First-principles data

## Zn2CuBa (R3m, rhombohedral)
HISS results
density of states within about 0.2 eV of the Fermi energy: 0.453 states/eV per atom
average electron speed at the Fermi level: 6.766 10⁵ m/s

## Ti6GaSn2 (P-62m)
OFR2 results
density of states within about 0.2 eV of the Fermi energy: 0.805 states/eV per atom

## PbTi2SnO6 (Amm2), +3.6% biaxial strain in the (001) plane, other dimensions held
HSE06 results
theoretical bandgap: 2.57 eV

## Hg2GeSiAs4 (I-4, tetragonal)
PBEsol results
second-order elastic constant C44: 40.64 GPa
Poisson's ratio νH in the Hill approximation: 0.294
longitudinal sound velocity vl (polycrystalline): 3.921 km s⁻¹
aggregate shear-wave velocity VS: 2.117 km s⁻¹
ΘD (elastic): 242.3 K

## SnSi5Ge4 (Imm2, orthorhombic)
HSE06 results
theoretical bandgap: 0.89 eV

## BaAsO3 (Fm-3m, cubic)
HSE06 results
remark: doubtful: two programs disagree under PBEsol
theoretical bandgap: 1.41 eV

## Nb2CN (Cmc2_1, orthorhombic)
LDA results
density of states within about 0.2 eV of the Fermi energy: 0.519 states/eV per atom

## W3V (P4/mmm, tetragonal)
HSE06 results
E_form: -0.09 eV per atom

## Al7As5Sb2 (R3m, rhombohedral)
HSE06 results
theoretical bandgap: 1.19 eV

## PbAl2HgBr4 (C2/m, monoclinic), using the HgTl2PbBr4 cell parameters
HSE06 results
remark: doubtful
theoretical lowest direct band-gap energy E_dir: 0.720 eV

## Ag2CaS2 (I4/mmm, tetragonal)
MS1 results
E_form: -0.72 eV per atom

## SnGe3SSe3 (R3m)
CAM-B3LYP results
theoretical lowest direct band-gap energy E_dir: 2.248 eV